Simulation summary

GGA-PBEsol predicts that Hf₃Ni₄Ti₃Zn₂ (space group No. 139) (ordered I4/mmm structure with 78% unlike-atom pairs) has a heat of formation of -0.31 eV/atom. GGA-PBEsol predicts that Co₃V₂ (space group No. 63) has a heat of formation of -0.15 eV/atom. GGA-PBEsol gives AlCu₃Ga₂Te₆ (space group No. 8) (ordered Cm structure with 40% unlike-atom pairs) a heat of formation of -0.20 eV/atom. PET-MAD-S 1.6 (machine-learned potential) predicts that Fr2AgCl6 (space group Fm-3m) has a heat of formation of -1.28 eV/atom. MACE-MPA-0 (machine-learned potential) predicts that CdK₂O₄Ti (space group No. 82) (remark: doubtful: it relaxed to a cell whose proportions differ from the given one's by over 8%) has a heat of formation of -2.20 eV/atom. TM gives Ir₂Pd₃RuSi₃ (space group No. 44) (remark: doubtful: it includes the strain energy of another functional's geometry) a heat of formation of -0.55 eV/atom. SevenNet-l3i5 (machine-learned potential) predicts that NbTaSi3C5 (space group P3m1) has a heat of formation of -0.08 eV/atom. GGA-PBEsol predicts that Ba₂Mg₂Sb₃ (space group No. 12) has a heat of formation of -0.85 eV/atom.